Computed values

formula	space group	case	functional	substitution energy [eV]
K2B2ZrO6	R-3m	Ca on the K site, 1 of 8 replaced	SevenNet-l3i5 (machine-learned potential)	-1.15
Hf2Ge3SiN8	Cm	In on the Ge site (3-fold site), 1 of 6 replaced	SevenNet-0+D3(BJ) (machine-learned potential)	0.82
rock-salt InN	Fm-3m	Ga substituting for In, 1 in 16	PET-OMat-S (machine-learned potential)	-0.13
Ti2MnPt2CuAl2	P-4m2	Ge on the Al site, 1 of 8 replaced	HSE06	1.32